## Sc2O [P42/mnm]
r²SCAN results
enthalpy of formation: -2.08 eV atom⁻¹

## (001) BaBi3O4SeI surface [Pm], a different cut
r²SCAN results
remark: may be polar
E_surf: 0.76 J m⁻²

## PtSnS4 [R-3m]
r2SCAN+rVV10 results
density: 5.74 g/cm³
energy relative to the most stable decomposition products: 35 meV per atom
E_coh per atom: 4.12 eV atom⁻¹

## RhIr2Sn3 [Pmc2_1]
r²SCAN results
computed band gap: 0.00 eV

## Hf2InP [P6_3/mmc]
r²SCAN results
modulus of elasticity in shear: 61 GPa
Young's modulus: 155 GPa

## 2H-SiC [P63mc], temperature: 300
Boltzmann equation in r2SCAN results
orientation-averaged phonon thermal conductivity at 300 K from r²SCAN Boltzmann transport calculations: 477.15 W/m-K
lowest directional κL at 300 K (r2SCAN): 429 W/m-K
ratio of maximum to minimum directional lattice thermal conductivity at 300 K from the Boltzmann transport equation with the r2SCAN functional: 1.17
mean relative spectral width of the phonon modes at 300 K from Boltzmann transport theory at the r²SCAN level: 0.13 %
wave-like tunneling fraction of the lattice thermal conductivity at 300 K from the Boltzmann transport equation with r2SCAN: 0.01 %
observed: SiC (6H, P63mc): thermal conductivity = 4.9 W/(cm K) (293 K, doping 1e17 cm-3)

## Na2Ca2N [R-3m]
r2SCAN+rVV10 results
modulus of elasticity in shear: 9 GPa
Young's modulus: 24 GPa

## alpha-VIr [Cmmm], (100) surface
r²SCAN results
E_surf: 2.98 J m⁻²

## TiSiO4 [Cmcm]
r²SCAN results
net magnetic moment μ: 0.00 μB per atom

## (10-14) SrTaN2 surface [R-3m]
r²SCAN results
E_surf: 0.75 J m⁻²

## V2Zn [Fmmm]
r²SCAN results
volume per atom: 13.4 A^3/atom

## sellaite (MgF2)
r²SCAN results
enthalpy of formation: -3.83 eV atom⁻¹
observed: formation enthalpy = -1124.2 kJ/mol (298 K)

## Li4In11Sb [I4/mmm]
r2SCAN+rVV10 results
density: 6.40 g/cm³
energy relative to the most stable decomposition products: 49 meV per atom
E_coh per atom: 2.59 eV atom⁻¹
electronic DOS g(EF): 0.35 per eV per atom

## (100) Ru2ZrGe surface [Fm-3m]
r2SCAN+rVV10 results
E_surf: 2.76 J m⁻²

## Sr5As2O2 [Ima2]
r2SCANh results
computed smallest valence-to-conduction band separation at the same k-point: 2.11 eV
computed SOC-corrected band gap: 1.97 eV
density: 4.27 g/cm³
energy relative to the most stable decomposition products: 44 meV per atom

## K2GaAlSe4 [C2/c]
r2SCAN with the gap of HSE06, with independent particles results
thin-film extinction coefficient (k) at λ = 193 nm: 1.37
index of refraction of the film at 193 nm: 2.55

## Cu4AgBe3 [P4/mmm]
r²SCAN results
modulus of elasticity in shear: 64 GPa
Young's modulus: 167 GPa

## Sr2Sn [Pnma], (100) surface
r2SCAN+rVV10 results
E_surf: 0.67 J m⁻²

## CuNb2HS4 [Pmma]
r²SCAN results
density: 4.38 g/cm³
energy relative to the most stable decomposition products: 48 meV per atom
E_coh per atom: 4.81 eV atom⁻¹

## BaSn2F6·H2O [P-1]
r2SCAN+rVV10 results
enthalpy of formation: -2.55 eV atom⁻¹

## (010) monoclinic AlNbO4 surface
r²SCAN results
E_surf: 1.05 J m⁻²

## Li2ScTiB6 [P3m1]
r²SCAN results
r2SCAN superconducting gap anisotropy on the Fermi surface: 381 %
clean-limit coherence length (r2SCAN): 1509 nm
r2SCAN London penetration depth λL in the clean limit: 68 nm
λep⟨(ħω)²⟩ with the r²SCAN functional: 1345 meV²
ωln: 52.0 meV

## ZnAlNOF6 [P3]
BSE on r2SCAN results
linear dichroism at the N 1s absorption edge: 25.75 Mb
Bethe-Salpeter exciton binding energy Eb of the first N 1s absorption peak: 8.5 eV

## zinc-blende BeSe [F-43m]
HSE06 results
volume per atom: 17.1 A^3/atom